DFT results

According to HSE06, vacancy-ordered double perovskite Cs2TeBr6 (111) (slab thickness = 6.3 Å) has a calculated minimum direct energy gap of 3.244 eV. At the HSE06 level, monoclinic Zn2Hg2S3Se (010) [Cm] (slab thickness = 8.0 Å) shows a surface energy of 0.23 J/m². At the r²SCAN+rVV10 level, Pd substituting for Pt in YPt2Ge [P63/mmc] (1 in 16) shows a density of states N(E) averaged over approximately E_F ± 0.4 eV of 0.364 states/eV per atom. According to r²SCAN+D3(BJ)-ATM, monoclinic SnPdSe3 [P21/m] has a density of states N(E) averaged over approximately E_F ± 0.2 eV of 0.388 states/eV per atom. According to HISS, trigonal CoRh [P-3m1] has a calculated energy gap of 0.00 eV. According to r2SCAN, monoclinic MnLiF4 (010) [P21/c] (slab thickness = 7.0 Å) has a conduction band minimum below the vacuum level of 5.78 eV. At the r2SCAN level, a platinum atom occupying an iron lattice site (Pt_{Fe}) in cubic FeCo2Si [Fm-3m] (doped with 25% platinum) shows a cell parameter a of 5.651 Å, an average distance from the dopant site to its 8 nearest neighbors of 2.502 Å and a relative change in volume per atom of 2.732 %. According to rMS-RPBEl, a calcium atom occupying a niobium lattice site (Ca_{Nb}) (6-fold site) in tetragonal Nb3Si2 [P4/mbm] (1 out of 18) has a density of states N(E) averaged over approximately E_F ± 0.4 eV of 0.502 states/eV per atom. According to HSE06, a phosphorus atom occupying a bismuth lattice site (P_{Bi}) in trigonal Bi2Y3S [P-3m1] (1 out of 8) has a density of states N(E) averaged over approximately E_F ± 0.4 eV of 0.249 states/eV per atom. According to r²SCAN+D3(BJ)-ATM, the (11-20) surface of Au3In3Sb [R-3] (8.3 Å film) has a workfunction of 4.25 eV. At the rVV10 level, a two-dimensional (2D) nanosheet of rhombohedral TaTe2 [R3m] (1L) shows a density of states N(E) averaged over approximately E_F ± 0.2 eV of 0.995 states/eV per atom. According to LDA, cubic SnZnRh [F-43m] has a density of states N(E) averaged over approximately E_F ± 0.2 eV of 0.508 states/eV per atom and an average Fermi velocity of 8.249 10⁵ m/s. At the MACE-MPA-0 (machine-learned potential) level, tetragonal Al4CoGd2Ge2 (101) [I4/mmm] (slab thickness = 8.0 Å) shows a surface energy of 1.33 J/m². At the EAM (force field) level, orthorhombic Pd4Pt5 [Immm] shows a volume per atom of 14.8 A^3/atom. According to PBEsol, the (10-10) surface of LaVN2 [P3121] (16.0 Å film) has a density of states N(E) averaged over approximately E_F ± 0.2 eV of 0.578 states/eV per atom and a spin polarization near E_F of -0.85 %. According to vdW-DF3-opt1, CoRh7Al8 [Fd-3m] (far pair) has a density of states N(E) averaged over approximately E_F ± 0.4 eV of 0.375 states/eV per atom.